Computed values

According to r2SCAN+rVV10, the reaction Si-O + H2 → Si-H + H-O of one molecule with one Si-O bond in ZrSiO$_{4}$ (amorphous) (at one 1.59 Å bond picked for a low transition state, with the attacked Si bonded to 4 O, and the leaving O to 1 Si and 1 Zr at an angle of 126° to the bond) (remark: this method missed its lab check on reaction energies; a learned potential made the glass; other bonds change too; the search is unsure in glasses with a metal; the attacked bond doesn't fully break) has a reaction free energy (25 °C, 1 bar of each gas) of 1.65 eV, a reaction free energy (400 °C, 1 bar of each gas) of 2.16 eV and a reaction free energy (900 °C, 1 bar of each gas) of 2.84 eV.
According to LAK on r2SCAN geometries, an O atom (bonded to 2 In and 2 Zn; 3.63 Å from the defect) at an O vacancy holding one H (charge -1; as H on metal; the missing O was bonded to 1 In, 1 Ga and 1 Zn; nearest metals Zn at 1.5 Å, In at 2.1 Å, Ga at 2.5 Å, Zn at 3.3 Å and Zn at 3.4 Å) in amorphous indium gallium zinc oxide with an atomic ratio of In:Ga:Zn = 5:1:3 (remark: such values missed their lab check; a learned potential made the glass; it may ionize in a larger cell; metals trap two of the electrons, and in HSE06 such forms are almost never as stable as charge +1) has a ¹⁷O quadrupole coupling constant (C_Q) of 3.66 MHz.
At the PBEsol level, AlN, layered hexagonal, buckling suppressed by constraint, cation-site dopants Ga (4.17%) and Y (4.17%) (stress-free, one quasi-random Al44Ga2Y2N48 cell) (remark: not checked against measurements) shows a lattice constant a of 3.333 Å and a lattice constant c of 4.208 Å.
At the HSE06 level, a gold dopant on a germanium site in ordered GeSe$_{0.75}$S$_{0.25}$ (P$\bar{1}$) (an ordered alloy, on the 2i site with 1 S + 2 Se neighbours at a mean 2.53 Å) (remark: spin-orbit coupling matters here, and is left out; may be too deep; less sure for a partly filled d or f shell) shows a (0/1−) charge transition level above the VBM of 0.17 eV and a (0/1−) charge transition level below the CBM of 1.29 eV.
According to HSE06-D3(BJ)//r2SCAN+rVV10, the etch step (*O)3SiF + HF(g) + NH3(g) → (*O)2SiF2 + *OH + NH3(g) (HF breaking the Si-O back bond, with NH3 as the proton's relay) on α-cristobalite SiO2(101) with 4.9 NH2 per nm² (1.63 nm² cell) (remark: r2SCAN+rVV10 missed its lab check on barriers; the surface is metastable, as it has a lower form) has a barrier height ΔE‡ above the adsorbed pre-reaction complex of 0.95 eV, a TS energy relative to isolated reactants of -0.24 eV and an activation energy E$_{a}$ of the reverse reaction from an intermediate of 0.21 eV.
At the r²SCAN level, the silicon-hydrogen pair (Si$_{Sb}$–H$_{i}$) in zincblende gallium(III) antimonide (charge 0, C3v symmetry) shows a d(H–Si) at the defect (64-atom host supercell, 1 k-point) of 1.560 Å and a total spin moment m$_{spin}$ of 0 Bohr magnetons.
At the harmonic transition-state theory on r2SCAN+rVV10//rev-vdW-DF2 level, the reaction CH2CCH(CH2)O* + O* → CH2CH(O)CCH* + OH* on Ir(100) (remark: the same calculation in rev-vdW-DF2 missed its lab check on barriers) shows a base-10 logarithm of the per-site forward rate constant in s⁻¹ at 200 °C and unit coverages of 5.0, a base-10 logarithm of the per-site forward rate constant in s⁻¹ at 300 °C and unit coverages of 6.4, a base-10 logarithm of the per-site forward rate constant in s⁻¹ at 400 °C and unit coverages of 7.3 and a log10 of the reverse rate constant in s⁻¹ at 300 °C, per site at unit coverages of 1.8.
According to r2SCAN ΔSCF on r2SCAN+rVV10 geometries, a C atom (in C5H7O2; bonded to H and 2 C, and to W of the surface) of the adsorbed product of the step Cu(acac)2 → Cu(acac)* + acac* on bare W(110) (coverage 0.88 per nm²) (remark: its lab check passed, but had no case like this; the product may have lower forms) has a BE(C 1s) relative to the Fermi edge with single-line experimental calibration of 284.16 eV.
According to r2SCAN+rVV10, the ligand transfer F* + Zn(CH3)2 → CH3* + ZnF(CH3), which hands CH3 to a top Al atom (originally bonded to 5 F) on α-AlF$_{3}$(01$\bar{1}$2) (CN = 5 site) (1.92 nm² cell) has a ZPE contribution to the adsorption energy of the unreacted adsorbed state of 0.06 eV and a reaction ZPE change, ΔZPE_rxn (separated products minus separated reactants) of 0.00 eV.
At the r2SCAN on r2SCAN+rVV10 geometries level, an F atom (bonded to Mo; F-Mo 1.82 Å; one of 4 alike) of intact adsorbed MoF6 on fluorinated monoclinic HfO2(-111), with 18.3 F per nm² (coverage 0.76 per nm²) (remark: the surface is metastable, as it has a lower form; a bond of the surface opens) shows a ground-state Bader charge of F of -0.51 e and a difference between the highest and lowest initial-state F 1s shifts of like atoms of 0.07 eV.
At the CCSD(T)//ωB97X-D3(BJ) level, the gas-phase dissociative ionization e⁻ + TeCl(OSiMe3) → TeCl + OSiMe3⁺ (rearranged) + 2 e⁻ (remark: not checked against measurements) shows a thermodynamic threshold energy at 0 K of 8.95 eV.
According to PBEsol, an α-In2Se3-type monolayer of In2Se2Te (Se-In-Se-In-Te from the bottom) (the polar form is the one with its fourfold metal below, in a form with the polarity reversed, on its own relaxed lattice) (remark: not checked against measurements; rough, as the gap is nearly or fully closed; the gap closes away from the polar form, so it's sensitive to the k-mesh) has a total energy minus that of the polar structure of 2.83 meV per 5-atom cell.